{"formula": "RuCp2 adsorbed on α-quartz SiO2(0001) with 9.7 F per nm²", "case": "undissociated, 0.70 molecules/nm²", "xc": "HSE06-D3//r²SCAN+rVV10", "remark": "not checked against measurements", "adsorption energy (negative if bound) [eV]": -0.38}
{"formula": "SiCl4 adsorbed on Si-terminated MnP-type RhSi(011) (axes b < a < c) precovered with 3.8 CH2CHCH2 per nm²", "case": "slab area 1.58 × 10⁻¹⁴ cm² per cell", "xc": "rev-vdW-DF2", "remark": "this method missed its lab check on clean surfaces; the layer rearranges into a lower form than its reference", "adsorption energy (negative if bound) [eV]": -0.35, "change in adsorption energy from the clean surface (positive if weaker) [eV]": 0.08}
{"formula": "O₂ on an initially clean (110) surface of IrO₂", "case": "undissociated, 0.83 molecules/nm²", "xc": "r²SCAN+rVV10", "remark": "this method missed its lab check; the program warned about an electronic state; the thin slab distorts", "adsorption energy (negative if bound) [eV]": -1.99}
{"formula": "BF3 adsorbed on Pt(111)", "xc": "r²SCAN+rVV10//rev-vdW-DF2", "remark": "the same calculation in rev-vdW-DF2 missed its lab check", "adsorption energy (negative if bound) [eV]": -0.32, "formation energy (against HF(g), BH3(g) and H2(g)) [eV]": -4.62}